We ran binary-encounter-Bethe (BEB) theory on G0W0 levels//ωB97X-D3(BJ) on gaseous Ru(CO)3(OH2) (name: aquatricarbonylruthenium) (remark: not checked against measurements) and found that its total electron-impact ionization cross section at 8 eV is 0.107 Å², its total electron-impact ionization cross section at 10 eV is 1.04 Å², its total electron-impact ionization cross section at 12 eV is 2.12 Å², its total electron-impact ionization cross section at 15 eV is 3.54 Å², its total electron-impact ionization cross section at 20 eV is 7.06 Å² and its total electron-impact ionization cross section at 30 eV is 12.5 Å². When gaseous Ga(iPr)2 (name: diisopropylgallium) is calculated with binary-encounter-Bethe (BEB) theory on G0W0 levels//ωB97X-D3(BJ) (remark: not checked against measurements), the total electron-impact ionization cross section at 8 eV is 0.223 Å², the total electron-impact ionization cross section at 10 eV is 0.816 Å², the total electron-impact ionization cross section at 12 eV is 1.49 Å², the total electron-impact ionization cross section at 15 eV is 3.86 Å², the total electron-impact ionization cross section at 20 eV is 8.88 Å² and the total electron-impact ionization cross section at 30 eV is 15.8 Å². We ran binary-encounter-Bethe (BEB) theory on G0W0 levels//ωB97X-D3(BJ) on gaseous Mo(cod)(CO)4 (name: tetracarbonyl(1,5-cyclooctadiene)molybdenum) (remark: not checked against measurements) and found that its total electron-impact ionization cross section at 8 eV is 0.287 Å², its total electron-impact ionization cross section at 10 eV is 1.54 Å², its total electron-impact ionization cross section at 12 eV is 3.19 Å², its total electron-impact ionization cross section at 15 eV is 6.59 Å², its total electron-impact ionization cross section at 20 eV is 14.7 Å² and its total electron-impact ionization cross section at 30 eV is 27.0 Å². We ran binary-encounter-Bethe (BEB) theory on G0W0 levels//ωB97X-D3(BJ) on gaseous Ag(MeCp) (name: (methylcyclopentadienyl)silver) (remark: not checked against measurements) and found that its total electron-impact ionization cross section at 8 eV is 0.363 Å², its total electron-impact ionization cross section at 10 eV is 1.48 Å², its total electron-impact ionization cross section at 12 eV is 2.58 Å², its total electron-impact ionization cross section at 15 eV is 5.36 Å², its total electron-impact ionization cross section at 20 eV is 10.1 Å² and its total electron-impact ionization cross section at 30 eV is 16.6 Å².